Relaxed structures from a DFT study of these cases:
- an O vacancy with 2 N in place of 2 O beside it near the interface of amorphous HfO2 on amorphous SiO2
- an O vacancy near the interface of amorphous HfO2 on amorphous SiO2

They can include metastable forms and reference structures, such as a clean host or a free molecule. Learned potentials proposed many of the starting structures, and made any amorphous part.

A periodic cell (Hf40N2O147Si35, charge +4, net moment 2 μB), relaxed in HSE06:
224
Lattice="11 0 0 0 11 0 0 0 24.3671" pbc="T T T"
Si 7.937 2.411 0.216
O 7.042 3.83 0.26
Hf 3.222 10.737 0.281
O 0.718 8.688 0.351
O 1.184 3.29 0.52
O 6.956 1.312 0.935
Hf 4.319 7.584 0.887
O 9.267 2.872 1.049
Hf 10.658 4.728 0.974
O 8.839 5.88 1.032
O 6.221 8.108 1.149
Hf 10.741 10.28 1.147
O 9.001 8.755 1.269
O 1.508 0.282 1.367
Hf 7.23 10.108 1.431
O 9.066 0.219 1.912
O 3.394 9.263 1.913
O 3.885 0.862 1.956
Hf 2.209 2.193 2.028
O 0.608 5.955 2.225
O 4.097 3.322 2.457
Hf 7.783 4.896 2.452
O 3.424 6.664 2.487
Hf 5.627 1.949 2.619
O 0.176 9.081 2.836
O 5.876 10.833 2.908
O 0.249 1.794 3.03
O 7.397 2.968 2.986
O 9.699 4.249 3.041
Hf 9.244 1.935 3.063
Hf 1.679 7.686 3.191
O 7.58 9.14 3.222
Hf 9.345 8.211 3.299
O 1.74 3.715 3.418
O 5.922 5.197 3.424
Hf 3.737 10.466 3.538
Hf 3.777 4.988 3.674
O 8.163 6.454 3.74
Hf 0.189 5.116 4.192
O 2.709 1.134 4.272
O 10.927 7.175 4.344
O 8.284 0.602 4.363
O 2.741 8.819 4.468
O 5.387 1.762 4.568
O 2.079 6.045 4.643
Hf 6.857 10.056 4.838
Hf 1.027 2.165 4.93
Hf 6.591 6.223 5.122
O 4.862 10.042 5.109
O 9.229 8.957 5.206
O 9.803 2.572 5.278
O 4.559 6.329 5.327
O 0.135 0.361 5.408
O 3.591 3.914 5.481
O 6.356 8.124 5.561
O 0.916 4.013 5.816
O 9.896 5.501 5.836
Hf 4.153 2.037 6.033
Hf 4.23 8.3 6.104
Hf 9.154 0.691 6.155
Hf 10.162 7.53 6.29
Hf 2.392 5.195 6.612
O 7.444 5.212 6.66
O 7.358 10.835 6.693
O 2.062 1.675 6.785
Hf 9.191 3.861 6.847
Hf 1.139 10.469 6.883
O 2.984 9.79 6.954
O 0.678 8.489 7.194
O 4.803 0.592 7.323
O 8.226 2.143 7.283
O 3.081 6.971 7.444
O 5.388 2.927 7.455
O 8.69 7.534 7.519
O 10.229 10.781 7.706
O 0.713 5.902 7.918
O 5.031 8.726 7.941
Hf 6.594 1.158 8.159
O 10.832 3.278 8.163
O 2.869 3.908 8.199
Hf 7.706 6.314 8.598
O 1.668 0.143 8.744
Hf 3.778 10.52 8.708
Hf 1.583 2.237 8.8
O 8.595 4.412 8.884
O 5.662 5.664 8.931
Hf 1.651 7.535 8.881
Hf 4.729 3.872 9.089
O 8.185 0.167 9.398
Hf 10.667 4.872 9.485
Hf 4.794 7.547 9.518
O 6.903 7.884 9.624
O 3.106 8.79 9.607
O 5.68 10.881 9.591
O 3.506 1.703 9.68
Hf 10.205 10.654 9.663
O 6.372 2.756 9.789
O 0.319 8.864 9.838
O 9.333 6.476 9.966
O 3.274 6.263 10.134
O 0.034 1.345 10.327
Hf 7.144 9.726 10.385
O 1.245 3.706 10.465
O 0.824 6.304 10.486
Hf 7.83 3.642 10.845
O 9.14 9.396 10.922
O 9.78 3.965 11.126
O 3.896 3.877 11.163
Hf 10.319 7.72 11.176
O 5.231 8.681 11.244
Hf 2.356 5.156 11.443
Hf 3.985 1.803 11.653
O 7.047 5.231 11.732
O 3.999 10.857 11.945
O 8.35 2.056 12.013
Hf 10.989 2.568 11.965
O 7.235 10.612 12.383
O 2.113 1.81 12.474
O 5.808 1.915 12.549
Si 4.412 9.403 12.451
N 8.709 7.562 12.723
N 7.453 7.844 12.743
O 0.431 7.329 12.771
Si 7.23 1.262 12.882
Si 6.633 6.227 12.925
O 5.038 6.458 13.023
O 3.148 8.667 13.114
O 0.615 4.111 13.2
O 2.556 5.977 13.518
Si 7.027 9.385 13.526
O 10.936 1.518 13.643
O 5.459 9.405 13.728
O 1.466 10.476 13.816
Si 1.476 1.08 13.851
Si 1.127 6.834 14.1
Si 4.072 5.91 14.227
O 7.618 1.15 14.43
O 9.236 4.209 14.406
O 7.192 5.836 14.352
Si 2.374 9.295 14.415
O 4.543 4.392 14.504
Si 10.85 4.352 14.638
O 7.978 9.627 14.764
O 2.411 1.607 15.033
O 0.269 5.866 15.017
O 1.536 8.069 15.018
Si 8.014 4.805 15.295
Si 8.011 0.064 15.576
O 4.07 6.746 15.583
O 3.331 9.845 15.559
O 6.895 3.709 15.691
Si 5.288 3.784 15.857
O 4.726 2.302 16.043
O 0.179 3.502 15.951
O 9.45 0.273 16.211
Si 3.217 1.888 16.419
O 8.598 5.625 16.528
O 6.893 0.041 16.704
O 4.837 4.744 17.069
Si 4.523 6.329 17.118
O 0.565 1.296 17.246
O 2.45 3.098 17.168
Si 3.442 10.074 17.156
Si 0.858 2.897 17.288
O 3.265 0.641 17.409
O 5.901 7.065 17.434
Si 10.151 0.628 17.624
O 4.903 9.631 17.622
O 2.404 9.197 17.999
Si 6.322 10.267 17.993
Si 8.927 5.682 18.106
O 3.403 6.749 18.173
O 10.344 6.397 18.349
O 9.306 1.716 18.476
O 7.23 9.018 18.464
O 10.283 10.341 18.557
O 0.265 3.452 18.681
O 8.776 4.204 18.701
Si 6.694 7.521 18.765
O 7.924 6.556 18.968
Si 2.687 7.956 19.001
O 6.214 0.299 19.205
Si 9.776 3.078 19.224
O 1.317 7.433 19.558
Si 10.779 7.106 19.737
O 5.861 7.333 20.118
Si 9.905 10.052 20.107
O 9.988 8.449 20.203
O 3.563 8.434 20.285
O 8.451 10.624 20.524
Si 7.062 0.45 20.559
O 7.256 2.034 20.752
O 9.676 2.939 20.839
O 10.596 6.048 20.959
Si 4.661 7.61 21.142
O 10.978 10.829 21.063
Si 8.289 2.845 21.668
O 3.972 6.248 21.684
O 6.17 10.909 21.79
O 7.738 4.302 22.086
O 1.09 7.57 22.403
O 5.307 8.488 22.361
Si 0.473 0.331 22.505
O 1.046 1.862 22.516
Si 10.762 6.585 22.471
O 2.608 4.088 22.75
O 5.185 4.19 22.784
Si 3.863 5.136 22.867
O 9.471 7.426 22.923
Si 6.019 9.823 22.941
O 1.778 10.314 22.911
O 8.383 2.042 23.087
Si 6.649 4.673 23.219
Si 1.61 8.686 23.404
Si 1.97 2.795 23.473
O 10.967 5.405 23.558
O 6.712 6.215 23.576
O 10.446 0.053 23.691
O 7.434 9.478 23.688
O 3.158 8.625 23.888
O 3.031 1.803 24.21
Hf 8.067 7.512 24.227
O 5.181 10.418 24.213
O 3.878 5.932 24.268

A periodic cell (Hf40N2O147Si35, charge +4), relaxed in HSE06:
224
Lattice="11 0 0 0 11 0 0 0 24.3671" pbc="T T T"
Si 7.925 2.434 0.228
O 7.031 3.852 0.265
O 0.701 8.706 0.341
Hf 3.215 10.758 0.281
O 1.169 3.306 0.524
O 6.944 1.335 0.945
Hf 4.308 7.599 0.89
Hf 10.655 4.753 0.987
O 8.832 5.912 1.043
O 9.257 2.902 1.055
O 6.208 8.134 1.138
Hf 10.734 10.304 1.136
O 8.989 8.784 1.253
O 1.498 0.304 1.364
Hf 7.222 10.134 1.419
O 9.062 0.247 1.903
O 3.386 9.284 1.914
O 3.878 0.884 1.955
Hf 2.202 2.214 2.032
O 0.61 5.978 2.236
O 4.093 3.346 2.466
Hf 7.781 4.921 2.463
O 3.418 6.688 2.499
Hf 5.62 1.972 2.626
O 0.169 9.101 2.822
O 5.865 10.85 2.904
O 0.247 1.821 3.03
O 7.391 2.994 2.988
Hf 9.242 1.961 3.061
O 9.697 4.277 3.054
Hf 1.671 7.711 3.196
O 7.572 9.164 3.206
Hf 9.336 8.237 3.279
O 1.735 3.742 3.425
O 5.922 5.224 3.432
Hf 3.728 10.488 3.537
Hf 3.771 5.01 3.686
O 8.166 6.478 3.756
Hf 0.192 5.142 4.21
O 2.703 1.157 4.267
O 10.911 7.204 4.339
O 8.273 0.632 4.35
O 2.721 8.85 4.477
O 5.383 1.773 4.572
O 2.073 6.071 4.659
Hf 6.841 10.083 4.82
Hf 1.026 2.187 4.934
Hf 6.593 6.239 5.131
O 4.847 10.068 5.112
O 9.232 9.02 5.174
O 9.811 2.591 5.274
O 4.559 6.338 5.343
O 0.135 0.379 5.396
O 3.585 3.927 5.482
O 6.343 8.148 5.531
O 0.919 4.03 5.83
O 9.931 5.543 5.882
Hf 4.148 2.056 6.037
Hf 9.151 0.697 6.138
Hf 4.234 8.317 6.108
Hf 10.135 7.587 6.268
Hf 2.4 5.214 6.634
O 7.467 5.204 6.649
O 7.347 10.856 6.674
O 2.061 1.675 6.789
Hf 9.211 3.872 6.852
Hf 1.134 10.467 6.864
O 2.979 9.787 6.979
O 0.668 8.48 7.204
O 4.791 0.61 7.326
O 8.238 2.158 7.269
O 5.401 2.945 7.441
O 3.095 6.997 7.447
O 8.609 7.582 7.43
O 10.218 10.754 7.675
O 5.056 8.739 7.939
O 0.796 5.881 7.978
Hf 6.595 1.188 8.137
O 10.844 3.294 8.178
O 2.902 3.896 8.204
Hf 7.74 6.338 8.574
O 1.615 0.135 8.735
Hf 3.771 10.542 8.716
Hf 1.581 2.241 8.81
O 8.612 4.427 8.896
O 5.701 5.694 8.906
Hf 1.675 7.552 8.901
Hf 4.767 3.914 9.079
O 8.209 0.216 9.359
Hf 10.693 4.894 9.505
Hf 4.836 7.569 9.519
O 6.946 7.901 9.621
O 3.15 8.801 9.639
Hf 10.26 10.671 9.635
O 5.684 10.905 9.582
O 3.476 1.628 9.695
O 6.386 2.76 9.759
O 9.414 6.542 9.851
O 0.366 8.891 9.859
O 3.325 6.252 10.11
O 0.05 1.379 10.316
Hf 7.183 9.776 10.317
O 1.266 3.717 10.484
O 0.865 6.324 10.546
Hf 7.849 3.626 10.829
O 9.162 9.437 10.877
O 3.932 3.847 11.124
O 9.79 4.003 11.145
Hf 10.325 7.75 11.192
O 5.316 8.663 11.278
Hf 2.41 5.155 11.422
Hf 4.009 1.778 11.645
O 6.967 5.142 11.727
O 8.412 2.045 12.001
Hf 10.982 2.575 11.981
O 4.073 10.842 12.002
O 7.271 10.61 12.332
N 8.599 7.339 12.412
O 2.144 1.8 12.479
O 5.863 1.926 12.505
Si 4.487 9.381 12.486
O 0.331 7.367 12.849
N 7.49 7.715 12.778
Si 7.272 1.259 12.855
Si 6.594 6.13 12.938
O 4.992 6.37 13.022
O 3.222 8.632 13.136
O 0.586 4.064 13.262
O 2.51 5.962 13.512
Si 7.111 9.383 13.47
O 10.946 1.448 13.608
Si 1.491 1.044 13.833
O 5.553 9.369 13.75
O 1.521 10.439 13.79
Si 1.09 6.825 14.125
Si 4.025 5.865 14.24
O 7.641 1.116 14.405
O 9.21 4.179 14.45
O 7.141 5.776 14.379
Si 2.419 9.264 14.417
O 4.484 4.344 14.53
Si 10.823 4.334 14.685
O 8.099 9.605 14.685
O 1.569 8.048 15.026
O 2.378 1.576 15.05
O 0.247 5.852 15.052
Si 7.978 4.761 15.327
Si 8.049 0.023 15.54
O 4.045 6.706 15.593
O 3.366 9.824 15.566
O 6.863 3.656 15.709
Si 5.256 3.742 15.874
O 0.146 3.492 16.005
O 4.703 2.258 16.06
O 9.457 0.278 16.22
Si 3.189 1.855 16.431
O 8.546 5.601 16.555
O 6.894 10.926 16.625
O 4.826 4.713 17.086
Si 4.508 6.297 17.128
O 2.442 3.078 17.179
Si 3.443 10.049 17.168
O 0.567 1.281 17.279
Si 0.852 2.883 17.323
O 3.237 0.61 17.426
O 5.881 7.045 17.441
Si 10.151 0.615 17.641
O 4.897 9.619 17.666
O 2.395 9.159 17.983
Si 6.341 10.233 17.968
Si 8.895 5.655 18.129
O 3.393 6.716 18.189
O 10.305 6.387 18.36
O 9.31 1.695 18.505
O 7.234 8.983 18.467
O 10.273 10.314 18.556
O 0.27 3.433 18.723
O 8.773 4.175 18.717
Si 6.673 7.497 18.775
O 7.883 6.51 19
Si 2.671 7.931 19
O 6.287 0.317 19.138
Si 9.777 3.058 19.253
O 1.298 7.406 19.546
Si 10.761 7.092 19.742
O 5.835 7.338 20.126
Si 9.907 10.041 20.112
O 9.983 8.439 20.216
O 3.533 8.428 20.287
Si 7.07 0.444 20.533
O 8.459 10.617 20.538
O 7.248 2.026 20.759
O 9.669 2.928 20.866
O 10.586 6.042 20.972
Si 4.636 7.615 21.148
O 10.987 10.829 21.053
Si 8.273 2.84 21.68
O 3.949 6.254 21.692
O 6.144 10.881 21.73
O 7.721 4.3 22.086
O 1.082 7.588 22.397
O 5.281 8.489 22.368
Si 0.471 0.344 22.496
O 1.04 1.876 22.512
Si 10.755 6.6 22.476
O 2.592 4.104 22.756
O 5.171 4.201 22.792
Si 3.849 5.146 22.877
O 9.462 7.441 22.922
Si 6 9.835 22.919
O 1.776 10.33 22.909
O 8.363 2.046 23.103
Si 6.637 4.685 23.219
Si 1.602 8.703 23.401
Si 1.955 2.81 23.477
O 10.964 5.431 23.573
O 6.707 6.229 23.567
O 10.439 0.07 23.677
O 7.416 9.498 23.672
O 3.145 8.639 23.895
O 3.019 1.824 24.214
Hf 8.053 7.533 24.218
O 5.167 10.456 24.182
O 3.869 5.943 24.278

A periodic cell (Hf40N2O147Si35, charge +3, net moment 1 μB), relaxed in HSE06:
224
Lattice="11 0 0 0 11 0 0 0 24.3671" pbc="T T T"
Hf 7.957 7.436 0.013
Si 7.951 2.442 0.131
O 6.965 3.742 0.067
Hf 3.2 10.798 0.226
O 0.739 8.681 0.43
O 1.098 3.357 0.546
O 7.017 1.299 0.887
Hf 4.269 7.636 0.892
O 9.263 2.893 1.021
Hf 10.533 4.749 1.059
O 6.18 8.113 1.188
Hf 10.733 10.293 1.157
O 1.477 0.309 1.309
O 8.654 5.862 1.302
O 8.975 8.756 1.339
Hf 7.243 10.156 1.44
O 9.084 0.223 1.941
O 3.882 0.922 1.854
O 3.335 9.315 1.863
Hf 2.171 2.205 2.03
O 0.542 6.005 2.284
O 4.139 3.386 2.404
O 3.354 6.748 2.477
Hf 5.619 1.989 2.582
O 7.346 3.035 2.895
O 0.154 9.159 2.901
O 5.783 10.866 2.856
O 0.228 1.834 3.011
Hf 9.239 1.985 3.029
Hf 7.779 5.01 2.96
O 9.736 4.255 3.168
Hf 1.599 7.714 3.192
O 7.56 9.294 3.284
O 1.78 3.781 3.382
Hf 9.305 8.362 3.374
O 5.822 5.522 3.465
Hf 3.621 10.544 3.467
Hf 3.759 5.014 3.57
O 2.535 1.162 3.946
O 8.21 6.721 4.063
O 8.178 0.698 4.329
Hf 0.311 5.119 4.277
O 10.852 7.207 4.452
O 2.657 8.872 4.462
O 5.359 1.771 4.555
O 2.117 6.114 4.644
Hf 6.617 10.257 4.774
Hf 1.074 2.13 4.967
O 4.625 10.272 5.147
O 9.917 2.46 5.17
O 7.464 4.505 5.279
Hf 6.469 6.375 5.317
O 6.092 8.329 5.334
O 9.269 9.118 5.326
O 3.823 4.024 5.368
O 0.229 0.313 5.603
O 4.457 6.409 5.649
O 1.18 4.002 5.821
O 10.065 5.379 5.954
Hf 9.16 0.506 6.058
Hf 4.07 8.455 6.066
Hf 4.406 2.277 6.202
Hf 9.779 7.385 6.237
Hf 8.879 3.771 6.388
O 2.398 1.76 6.623
Hf 2.667 5.276 6.616
O 7.284 10.745 6.654
O 7.895 6.733 6.937
Hf 0.811 10.123 7.045
O 8.299 1.97 7.135
O 2.764 9.841 7.104
O 0.334 8.124 7.303
O 4.839 0.674 7.422
O 5.837 2.949 7.555
O 3.06 7.116 7.574
O 9.861 10.47 7.735
O 4.967 8.85 7.858
O 3.295 3.806 8.039
Hf 6.714 1.049 8.138
O 1.08 5.615 8.113
O 0.021 2.99 8.204
O 8.78 4.369 8.345
O 5.478 5.763 8.427
Hf 1.83 2.275 8.519
O 1.086 0.308 8.665
Hf 3.848 10.475 8.726
Hf 7.546 6.005 8.815
Hf 1.586 7.414 9.052
Hf 5.052 3.906 9.233
Hf 10.686 4.664 9.261
Hf 4.648 7.485 9.278
O 6.772 7.748 9.539
O 5.96 10.568 9.505
O 8.399 1.072 9.598
O 3.349 1.336 9.639
O 9.371 6.488 9.589
O 3.039 8.811 9.618
Hf 10.179 10.817 9.699
O 0.255 8.86 9.911
O 5.96 2.2 10.063
O 3.191 6.28 10.124
O 6.892 4.568 10.177
O 1.309 3.566 10.397
Hf 7.965 2.83 10.519
O 8.932 9.447 10.603
O 0.673 6.272 10.652
Hf 6.934 9.36 10.653
O 9.763 3.705 10.901
O 3.93 3.795 10.995
Hf 10.051 7.713 10.989
O 10.868 0.93 11.148
O 5.125 8.425 11.304
Hf 4.168 1.748 11.506
Hf 2.353 5.085 11.475
O 4.13 10.744 11.73
Hf 0.207 2.66 11.915
N 7.825 7.465 12.045
O 8.117 2.156 12.343
Si 4.316 9.32 12.419
O 2.364 1.932 12.525
O 7.248 10.63 12.651
O 5.594 1.75 12.901
O 10.564 7.611 12.926
O 0.749 4.402 13.001
O 2.919 8.787 13.045
Si 7.08 1.272 13.174
O 3.044 5.679 13.236
Si 7.052 6.435 13.214
O 5.491 6.323 13.316
N 7.651 8.024 13.318
O 5.338 9.346 13.722
Si 6.923 9.501 13.826
O 7.9 5.298 13.863
O 1.478 10.832 13.945
Si 1.814 1.416 13.999
O 0.41 2.255 14.018
Si 4.286 5.661 14.231
Si 0.298 7.205 14.231
Si 2.203 9.455 14.349
Si 0.226 4.116 14.586
O 7.489 1.208 14.723
O 4.831 4.199 14.658
O 9.637 3.782 14.826
O 0.164 5.839 14.911
O 1.122 8.36 14.898
O 2.867 1.761 15.139
O 7.626 9.727 15.224
Si 8.373 4.639 15.29
O 3.26 9.72 15.495
O 4.038 6.504 15.592
Si 7.994 0.187 15.87
O 7.156 3.759 15.851
Si 5.556 3.714 16.044
O 0.985 3.857 15.993
O 9.555 0.327 16.177
O 8.715 5.834 16.324
O 5.072 2.226 16.409
Si 3.518 1.86 16.632
O 0.663 1.478 17.099
Si 4.472 6.209 17.15
Si 3.533 9.971 17.061
O 7.205 0.283 17.242
O 5.05 4.704 17.209
O 5.09 9.736 17.309
O 3.285 0.502 17.428
Si 1.178 3.012 17.353
O 2.779 2.983 17.519
O 5.699 7.163 17.53
Si 10.3 0.75 17.56
Si 9.009 5.813 17.929
O 2.572 9.02 17.904
O 3.277 6.507 18.185
Si 6.329 10.286 18.155
O 10.359 6.595 18.319
O 9.461 1.814 18.433
O 8.99 4.284 18.386
O 10.452 10.471 18.52
O 7.137 8.975 18.634
O 0.442 3.535 18.694
O 7.875 6.497 18.786
Si 6.626 7.455 18.817
Si 2.725 7.824 18.975
Si 9.904 3.203 19.126
O 5.959 0.148 19.453
O 1.334 7.502 19.641
Si 10.773 7.216 19.763
Si 9.933 10.177 20.037
O 3.709 8.37 20.143
O 5.932 7.115 20.226
O 9.992 8.576 20.165
O 8.445 10.719 20.353
Si 7.044 0.489 20.6
O 7.276 2.076 20.655
O 9.653 3.138 20.723
O 10.49 6.164 20.973
O 10.935 10.944 21.06
Si 4.704 7.586 21.15
Si 8.286 2.933 21.571
O 3.867 6.342 21.75
O 7.63 4.354 21.948
O 6.354 0.032 21.975
O 5.336 8.577 22.278
Si 0.4 0.371 22.534
Si 10.613 6.635 22.525
O 0.963 7.597 22.464
O 0.932 1.914 22.562
O 5.079 4.241 22.704
O 2.493 4.169 22.771
Si 3.776 5.184 22.893
O 1.7 10.334 22.918
O 8.474 2.135 22.99
O 9.33 7.462 23.005
Si 6.056 9.842 22.983
Si 6.57 4.664 23.132
Si 1.565 8.701 23.434
Si 1.865 2.867 23.499
O 6.658 6.201 23.546
O 10.768 5.441 23.619
O 10.367 0.022 23.694
O 3.136 8.647 23.828
O 7.424 9.436 23.77
O 2.956 1.866 24.17
O 5.156 10.41 24.218
O 3.831 5.951 24.31

A periodic cell (Hf40N2O147Si35, charge +2), relaxed in HSE06:
224
Lattice="11 0 0 0 11 0 0 0 24.3671" pbc="T T T"
O 6.97 3.721 0.144
Hf 7.965 7.409 0.07
Si 7.934 2.409 0.189
Hf 3.205 10.808 0.201
O 0.648 8.716 0.378
O 1.113 3.315 0.546
Hf 4.276 7.667 0.845
O 6.991 1.286 0.961
O 9.274 2.852 1.034
Hf 10.577 4.73 1.079
O 6.189 8.102 1.204
Hf 10.739 10.328 1.191
O 1.515 0.295 1.265
O 8.702 5.873 1.388
O 8.975 8.752 1.358
Hf 7.234 10.129 1.468
O 3.915 0.924 1.843
O 3.31 9.292 1.884
O 9.051 0.193 1.953
Hf 2.171 2.153 2.036
O 0.651 5.95 2.257
O 4.208 3.425 2.482
O 3.454 6.756 2.462
Hf 5.645 1.996 2.637
O 7.377 3.051 2.949
O 0.211 9.147 2.884
O 5.777 10.827 2.894
O 0.225 1.662 2.977
Hf 9.266 1.955 3.042
Hf 7.89 5.009 3.078
O 9.822 4.214 3.173
Hf 1.679 7.713 3.196
O 7.563 9.262 3.311
O 1.675 3.619 3.405
Hf 9.343 8.366 3.372
Hf 3.688 10.512 3.478
Hf 3.983 5.111 3.625
O 5.974 5.554 3.557
O 2.566 1.093 3.922
O 8.322 6.732 4.196
O 8.207 0.686 4.337
Hf 0.415 5.072 4.27
O 10.94 7.182 4.378
O 2.738 8.832 4.511
O 5.423 1.707 4.603
O 2.213 6.063 4.603
Hf 6.653 10.255 4.815
Hf 1.14 2.096 4.955
O 10.005 2.436 5.169
O 4.651 10.268 5.22
O 3.92 3.953 5.335
O 9.344 9.15 5.285
O 7.624 4.506 5.37
O 6.173 8.308 5.423
Hf 6.59 6.345 5.51
O 4.526 6.385 5.517
O 0.299 0.28 5.607
O 1.288 3.962 5.829
O 10.2 5.372 5.963
Hf 9.22 0.459 6.051
Hf 4.183 8.442 6.117
Hf 9.903 7.394 6.164
Hf 4.492 2.233 6.271
Hf 9.057 3.743 6.461
O 2.465 1.692 6.617
Hf 2.793 5.223 6.562
O 7.335 10.76 6.664
O 8.107 6.829 6.971
O 0.481 8.159 7.143
Hf 0.875 10.205 7.13
O 8.421 1.95 7.154
O 5.939 2.954 7.511
O 3.348 7.036 7.518
O 2.774 9.639 7.47
O 4.899 0.639 7.582
O 9.905 10.432 7.729
O 5.159 8.856 7.898
O 3.449 3.771 7.971
O 1.288 5.696 8.025
O 5.878 5.829 8.09
Hf 6.813 1.086 8.2
O 0.169 3.134 8.18
O 8.928 4.347 8.428
Hf 1.945 2.313 8.496
O 1.002 0.526 8.623
Hf 1.824 7.61 8.709
Hf 7.817 6.035 8.821
Hf 4.088 10.396 8.99
Hf 5.201 4.029 9.213
Hf 10.941 4.747 9.28
Hf 5.011 7.432 9.286
O 9.743 6.58 9.421
O 8.505 1.149 9.597
O 3.365 1.306 9.609
O 0.581 9.116 9.633
O 6.201 10.522 9.623
O 3.344 8.535 9.746
Hf 10.248 10.985 9.69
O 7.082 7.673 9.758
O 6.124 2.285 9.946
O 3.984 5.839 9.968
O 6.977 4.687 10.153
Hf 8.105 2.969 10.468
O 1.451 3.791 10.46
O 1.235 6.538 10.472
O 9.184 9.431 10.649
Hf 10.52 7.822 10.725
Hf 7.185 9.349 10.839
O 9.867 3.906 10.926
O 10.911 1.219 11.009
O 4.069 3.652 10.974
O 5.314 8.377 11.338
Hf 2.762 5.196 11.367
O 4.021 10.599 11.35
Hf 4.088 1.707 11.496
Hf 0.27 2.85 12.04
Si 4.242 9.257 12.245
O 8.031 2.285 12.282
O 2.351 2.014 12.465
O 10.376 7.158 12.501
O 7.249 10.71 12.625
O 5.512 1.655 12.854
O 2.86 8.639 12.856
Si 7.049 1.342 13.108
O 3.562 5.77 13.082
N 7.628 8.182 13.082
O 0.764 4.433 13.336
O 5.159 9.563 13.577
Si 6.755 9.547 13.75
O 0.217 1.829 13.765
O 1.899 10.802 13.805
Si 1.737 1.381 13.891
O 7.714 5.224 13.974
Si 7.299 6.768 14.023
Si 10.354 7.49 14.064
Si 2.004 9.244 14.142
O 5.726 6.779 14.344
N 8.63 7.798 14.327
O 0.503 8.639 14.271
Si 4.416 5.77 14.445
O 7.482 1.342 14.649
O 4.94 4.266 14.742
Si 0.074 4.639 14.794
O 9.629 3.843 14.932
O 2.638 2.049 15.028
O 10.783 6.235 14.961
O 7.256 9.876 15.207
Si 8.243 4.519 15.366
O 2.869 9.12 15.488
Si 7.792 0.28 15.823
O 3.649 6.27 15.789
O 7.096 3.591 16.019
O 0.845 4.176 16.139
O 9.343 0.259 16.206
Si 5.48 3.658 16.155
O 4.841 2.196 16.411
O 8.504 5.722 16.427
Si 3.263 1.851 16.506
Si 3.29 9.821 16.883
O 2.885 0.366 16.955
O 0.377 1.644 16.953
O 4.876 9.861 17.126
O 6.961 0.471 17.168
Si 0.982 3.109 17.348
O 4.98 4.643 17.345
Si 4.282 6.109 17.287
Si 10.112 0.817 17.516
O 2.568 2.885 17.537
O 5.477 7.17 17.507
Si 8.832 5.813 18.012
O 2.543 9.004 18.029
Si 6.104 10.395 18.005
O 9.244 1.869 18.384
O 3.197 6.449 18.431
O 10.216 6.561 18.352
O 6.953 9.08 18.403
O 10.401 10.596 18.531
O 8.767 4.346 18.638
O 0.255 3.541 18.733
Si 6.463 7.578 18.715
O 7.728 6.644 18.765
Si 2.625 7.822 19.109
Si 9.727 3.192 19.178
O 5.781 0.155 19.391
O 1.184 7.532 19.668
Si 10.633 7.229 19.769
Si 9.823 10.216 20.005
O 9.861 8.612 20.113
O 5.833 7.344 20.174
O 3.515 8.386 20.349
O 8.308 10.721 20.259
Si 6.886 0.432 20.542
O 7.1 2.015 20.724
O 9.534 2.989 20.772
O 10.379 6.19 20.998
O 10.779 10.951 21.095
Si 4.632 7.589 21.201
Si 8.162 2.836 21.618
O 3.913 6.235 21.701
O 6.226 10.864 21.896
O 7.567 4.284 21.997
O 5.284 8.441 22.437
Si 0.336 0.384 22.534
O 0.905 1.917 22.541
Si 10.588 6.63 22.547
O 0.95 7.572 22.465
O 2.47 4.154 22.765
O 5.052 4.186 22.824
Si 3.759 5.155 22.903
O 1.64 10.342 22.866
O 8.364 2.045 23.035
Si 6.04 9.758 23.014
O 9.322 7.466 23.053
Si 6.551 4.623 23.211
Si 1.506 8.728 23.409
Si 1.857 2.841 23.483
O 10.753 5.425 23.629
O 6.668 6.158 23.613
O 10.348 0.085 23.745
O 3.072 8.695 23.834
O 7.432 9.413 23.778
O 2.973 1.839 24.112
O 3.776 5.995 24.276
O 5.169 10.355 24.259
